Calculated properties

## amorphous In-Ga oxide (In:Ga = 3:1), O atom (bonded to 2 In and 1 Ga; 2.88 Å from the defect) at an O vacancy (charge +2; the missing O was bonded to 4 In; nearest metals In at 2.5 Å, In at 2.6 Å, In at 2.7 Å, In at 2.8 Å and Ga at 2.9 Å)
DFT (r2SCAN) results
remark: such values missed their lab check; a learned potential made the glass
oxygen-17 quadrupolar coupling C_Q: 6.02 MHz
asymmetry parameter of the nuclear quadrupole interaction: 0.53

## F-modified GaN(0001) surface (3 F per 4 top Ga) after exchanging 5.7 N per nm² for 3 F each, reaction N(surface) + 3/2 F2(g) → 3 F(surface) + 1/2 N2(g), 1.05 nm² cell
HSE06//r2SCAN+rVV10 results
remark: not checked against measurements; a rebuilt layer, which a real surface needn't reach; the polar slab has an unscreened field
mean ΔE_rxn from zero up to this coverage: -9.67 eV

## dicobalt hexacarbonyl tert-butylacetylene adsorbed on bare In0.5Ga0.5As(110), coverage 0.51 per nm², intact
r2SCAN+rVV10 results
remark: the alloy is an ordered stand-in
shortest O(adsorbate)-In(surface) bond length: 2.66 Å
largest change in Co–C bond distance upon adsorption: -0.020 Å

## HfAl₂O₅ in non-crystalline form, reaction Hf-O + H2 → Hf-H + H-O of one molecule with one Hf-O bond, lowest found in a search over such bonds
r2SCAN+rVV10 results
remark: this method missed its lab check on reaction energies; a learned potential made the glass; the search is unsure in glasses with a metal; the attacked bond doesn't fully break
energy of reaction from the separated gas molecule and glass, negative when energetically favored: 0.52 eV

## otherwise clean Si₀.₅Ge₀.₅(001)-(2×1) coherently strained to Si (−2.0% strain), reaction CH2* → CH* + H* (decomposition of an adsorbed fragment; the group's H moves to a surface Ge atom that is bonded to its site) bridging neighbouring atoms of two dimers in one row (Si and Si), 2.36 nm² cell
transition-state theory on HSE06-D3(BJ)//r2SCAN+rVV10 results
remark: r2SCAN+rVV10 missed its lab check on barriers; a state with two lone dangling bonds may have a lower, spin-polarized form; one random arrangement of the alloy; other bonds change too; the path was followed in a higher electronic state
base-10 logarithm of the barrier-crossing rate constant in s⁻¹ at 400 °C: -4.2
base-10 logarithm of the barrier-crossing rate constant in s⁻¹ at 600 °C: -0.1
base-10 logarithm of the barrier-crossing rate constant in s⁻¹ at 800 °C: 2.4
base-10 logarithm of the barrier-crossing rate constant in s⁻¹ at 1000 °C: 4.2

## CdF2(111), ligand transfer F* + BCl3 → Cl* + BFCl2, which hands Cl to a top Cd atom (originally bonded to 7 F), 1.50 nm² cell
ωB97M-V//r2SCAN+rVV10 results
remark: r2SCAN+rVV10 missed its lab check on barriers; a barrierless path may exist; the saddle may be that of another motion
energy barrier from the adsorbed state: 0.17 eV
ΔE_TS (relative to the separated reactants): -1.39 eV
reverse barrier from the adsorbed products: 0.30 eV

## otherwise H-covered 3C-SiC(001)-2×1, reaction H(g) + CH3* → CH4(g) (abstraction by a radical) at a surface Si atom, a neighbouring Si bears H, 1.52 nm² cell
RPBE//r2SCAN+rVV10 results
remark: r2SCAN+rVV10 missed its lab check on barriers; a higher saddle may lie on the way; the surface has already gained unpaired spins
energy barrier measured from the adsorbed state: 1.19 eV

## α-quartz SiO₂ (P3₂21), defect pair of a Si monovacancy and a P dopant on a Si site, net spin 1 μB at charge -2 and 0 μB at charge -3, in a metastable form at charge -2
HISS results
remark: one charge is never the lowest (negative U); an unsure charge correction
mass-weighted atomic displacement between the relaxed -2 and -3 charge states: 3.88 amu^½ Å
maximum atomic displacement between charge states -2 and -3: 0.32 Å

## an O vacancy near the interface of orthorhombic HfO2(100) on amorphous SiO2, 3.0 Å into the amorphous SiO2 from interface 1, at a site bonded to 2 Si
DFT (r2SCAN) results
remark: one site in one model; the same calculation in HSE06 missed its lab check
U_eff (q = +1): -0.70 eV

## surface reaction SiH₃N(C(CH₃)(NCH₃))(CH₃)(ads) → Me-amd(ads) + SiH₃(ads) on CoSi₂(110) (Co/Si termination), Me-amd: N,N'-dimethylacetamidinate
rev-vdW-DF2 results
remark: not checked against measurements
reaction energy with each species adsorbed separately: -1.59 eV

## amorphous oxide of In and Zn in the atomic ratio 1:1, Zn atom (neighbours O at 1.85, 1.93 and 2.02 Å; H at 1.86 Å; nearest metal Zn at 2.84 Å; 1.86 Å from the defect) at an O vacancy holding one H (charge +1; as H on metal; the missing O was bonded to 1 In and 3 Zn; nearest metals In at 1.8 Å, Zn at 2.1 Å, Zn at 2.3 Å, Zn at 3.1 Å and Zn at 3.3 Å)
DFT (r2SCAN) results
remark: such values missed their lab check; a learned potential made the glass; includes a lasting rearrangement of the glass
⁶⁷Zn C_Q: -31.1 MHz
asymmetry parameter of the nuclear quadrupole interaction: 0.67

## cubic Y₂O₃ (Ia3̄), Al at an interstitial site, in the lowest form on its migration path
hybrid DFT (HSE06) results
remark: a rival form or path lies close; not checked against measurements
P_min (q = +1, E_F at VBM), lowest principal value of the elastic dipole tensor P_ij (P > 0 for expansion): 4.4 eV
middle eigenvalue of the elastic dipole tensor, charge state +1, E_F at the valence band maximum (positive for lattice expansion): 4.4 eV
elastic dipole tensor, max. principal value (q = +1, E_F at VBM, > 0 for expansion): 18.5 eV

## β-Si3N4(10-10) with 4.5 NH2 and 4.5 NH per nm², band of the bend of NH bonded to two Si (mixed with the antisymmetric Si-N stretch of NH bonded to two Si; 5 modes per cell) at the reacting site after the step N-H* + HfCl4 → N-HfCl3* + HCl, 1.3 nm² cell
r2SCAN+rVV10 results
remark: such values missed their lab check in r2SCAN+rVV10; the product may have lower forms
intensity-weighted ⟨ν̃_harm⟩: 1166 cm^-1
harmonic frequency of the deuterated isotopologue (D replacing H): 988 cm^-1

## O diffusion along the coincidence interface of Cu(001) with TiN(001), matched at 13:9 surface cells, rotated by 33.7°, TiN strained by 1.5% and 1.5%
DFT-PBEsol results
remark: the same calculation in r2SCAN missed its lab check; an idealized interface
interstitial O migration energy along [110]: 1.06 eV
interstitial O migration energy along [1̄10]: 1.06 eV

## reaction 5 Al(CH3CH(CH2)CH3)3(g) + Ni(Me-amd)2(g) → NiAl3(s) + 2 Al(CH3CH(CH2)CH3)2(Me-amd)(g) + 11 CH3C(CH2)CH3(g) + 11/2 H2(g), Me-amd: N,N'-dimethylacetamidinate
CCSD(T) with measured sublimation enthalpies and rev-vdW-DF2's formation energy of the solid results
ΔH_298K for the reaction: 1.51 eV

## Ta₃N₅ in non-crystalline form, reaction Ta-N + CH3OH → Ta-OCH3 + H-N of one molecule with one Ta-N bond, at one 1.91 Å bond picked for a low product, with the attacked Ta bonded to 6 N, and the leaving N to 3 Ta at angles of 95° and 112° to the bond, in the product
r2SCAN+rVV10 results
remark: a learned potential made the glass; other bonds change too; the molecule falls apart with no barrier; the attacked bond doesn't fully break
attacked-Ta Bader charge: 2.59 e
Bader charge on the leaving N atom: -1.51 e
Bader effective charge of the O atom originating from the molecule: -1.23 e
AIM charge on the hydrogen atom being transferred: 0.46 e